Formula, Space group, System, Theory, Remark, E_surf [J m⁻²], experimental value
(001)-oriented α-cristobalite SiO2 surface, P4_12_12, 5.3 Å thick film, DFT (PBEsol), -, 2.05, "SiO2 (amorphous): mean surface energy 0.26 J/m² (296 K, total surface energy, anhydrous, heat of solution)"
Zn4S3Te, P3m1, "(11-20) surface, 5.9 Å film", RPBE, doubtful: it includes the strain energy of another functional's geometry, 0.24, -
(10-10)-oriented CoCuSn2 surface, P-3m1, 3.4 Å thick film, r2SCAN meta-GGA, doubtful: it includes the strain energy of another functional's geometry, 1.14, -
(110)-oriented MoCrAl surface, I4mm, 4.3 Å thick film, SevenNet-l3i5 (machine-learned potential), -, 1.94, -
NbCo3, P63/mmc, "(0001) surface, 8.3 Å film", MACE-MPA-0 (machine-learned potential), -, 2.16, -
(110)-oriented HfPtS2Se2 surface, Imm2, 10.6 Å thick film, RPBE, doubtful: it includes the strain energy of another functional's geometry, 0.37, -
(10-10)-oriented YAgSi surface, P-62m, 12.0 Å thick film, DFT (PBE), doubtful: it includes the strain energy of another functional's geometry, 1.54, -
(11-20)-oriented BaTaSbO6 surface, P312, 5.4 Å thick film, SevenNet-0 (machine-learned potential), -, 0.72, -
(100)-oriented Zr2Au surface, I4/mmm, 6.6 Å thick film, r2SCAN meta-GGA, -, 1.81, -
(110)-oriented TiTaRu2 surface, P4/mmm, 8.7 Å thick film, WC, doubtful: it includes the strain energy of another functional's geometry, 2.64, -
(110)-oriented L21 CrCo2Al surface, -, 6.0 Å thick film, PET-OMat-S (machine-learned potential), -, 2.31, -
(0001)-oriented hcp Ni surface, P6_3/mmc, 18.4 Å thick film, DFT (PBE), -, 1.84, Ni (Fm-3m): mean surface energy 2.28 J/m²